Simulation summary

DFT (PBE) predicts that a freestanding sheet of tantalum disulfide has a work function of 5.08 eV.
DFT (PBE) predicts that a freestanding sheet of LiF2 (lithium fluoride) (with the lattice vectors of AgF2) (remark: doubtful) has a work function of 7.58 eV.
optB88-vdW predicts that a freestanding sheet of TaWS4 (tantalum tungsten sulfide) (under an in-plane biaxial strain of +3.6%) has a work function of 6.06 eV.
DFT-LDA gives a freestanding sheet of BrCoS a work function of 5.71 eV.